| Formula | Symmetry | Case | Functional | Remark | Substitution energy E_sub [eV] |
|---|---|---|---|---|---|
| rhombohedral BiBaO3 | - | Li atom occupying a Bi lattice site (Li_Bi) (site 1 of 2), 1 in 6 | SG4 | doubtful: it includes the strain energy of another functional's geometry | 0.2 |
| Rb2IrO2F4 | C2/m | N substituting for O, 1 in 8 | r2SCAN+rVV10 | doubtful: it includes the strain energy of another functional's geometry | 2.8 |
| SrTiSi2O7 | Cmcm | Fe substituting for Si, 1 in 8 | DFT-r2SCAN | - | 6.3 |
| monoclinic Cu2NaK3P2 | Pm | Cs atom occupying a K lattice site (Cs_K) (site 2 of 3), 1 in 12 | AM05 | doubtful: it includes the strain energy of another functional's geometry | 0.3 |
| BaPtSn3 | I4mm | Ga substituting for Sn (8-fold site), 1 in 15 | DFT-HSE06 | - | 0.1 |
| W2OF8 | C2/m | Ta substituting for W, 1 in 6 | DFT (LDA) | - | -3.7 |
| tetragonal Sn2GaMg9 | P4/mmm | Zn atom occupying a Sn lattice site (Zn_Sn), 1 in 8 | DFT-r2SCAN | - | 0.7 |
| cubic W4BaO12 | Im-3m | Ti atom occupying a W lattice site (Ti_W), 1 in 8 | rev-vdW-DF2 | doubtful: it includes the strain energy of another functional's geometry | -1.8 |
| monoclinic Pb3Mg2S5 | C2/m | Bi atom occupying a Mg lattice site (Bi_Mg), 1 in 6 | DFT-PBEsol | - | 2.5 |
| orthorhombic ScTeS | Cmcm | Br atom occupying a Te lattice site (Br_Te), 1 in 12 | optB88-vdW | doubtful: it includes the strain energy of another functional's geometry | -1.3 |
| orthorhombic Sn3GeO8 | Pmmm | P atom occupying an O lattice site (P_O) (site 4 of 4), 1 in 16 | SevenNet-0+D3(BJ) (machine-learned potential) | - | 6.1 |
| orthorhombic HfLaNO2 | I212121 | P atom occupying a N lattice site (P_N), 1 in 6 | r2SCAN+D3(BJ)-ATM | doubtful: it includes the strain energy of another functional's geometry | 2.7 |
| triclinic CdAuKSe2 | P-1 | Sr atom occupying a K lattice site (Sr_K), 1 in 6 | DFT-PBEsol | - | -0.4 |
| BaZrO3 | Imma | Sc substituting for Zr, 1 in 8 | DFT (LDA) | doubtful: it includes the strain energy of another functional's geometry | 2.4 |
| hexagonal MoW2S4Se2 | P-6m2 | Bi atom occupying a Mo lattice site (Bi_Mo), 1 in 4 | optB86b-vdW | doubtful: it includes the strain energy of another functional's geometry | 5.9 |
| cubic Zn4SSe3 | P-43m | Sb atom occupying a S lattice site (Sb_S), 1 in 4 | PET-OMat-S (machine-learned potential) | - | 2.4 |
| rhombohedral CrVTaC2 | R3m | Si atom occupying a C lattice site (Si_C) (next to 3 Ta and 3 V), 1 in 14 | r2SCAN+rVV10 | - | 3.8 |
| trigonal NbS | P3m1 | Na atom occupying a Nb lattice site (Na_Nb), 1 in 18 | DFT-PBEsol | - | 0.3 |
| tetragonal Zn2CuPd | P4/mmm | Ag atom occupying a Pd lattice site (Ag_Pd), 1 in 8 | DFT (LDA) | doubtful: it includes the strain energy of another functional's geometry | 1.2 |
| rhombohedral IrCa4O6 | R-3c | Ge atom occupying an O lattice site (Ge_O), 1 in 24 | DFT-PBEsol | - | 5.4 |
| tetragonal BiPd6Ca | P4/mmm | Zr atom occupying a Ca lattice site (Zr_Ca), 1 in 4 | PET-OMat-S (machine-learned potential) | - | -1.4 |
| Rb2AgBiCl6 | I4/m | O substituting for Cl (4-fold site), 1 in 18 | MACE-MPA-0+D3(BJ) (machine-learned potential) | - | 1.1 |
| L12 CrPt3 | Pm-3m | Rh substituting for Cr, 1 in 8 | r2SCAN+rVV10 | doubtful | 1.5 |
| Ga4AlN2P3 | R3m | Pb substituting for Ga (site 3 of 4), 1 in 12 | DFT-PBEsol | doubtful: it relaxed to a cell whose proportions differ from the given one's by over 8% | 1.0 |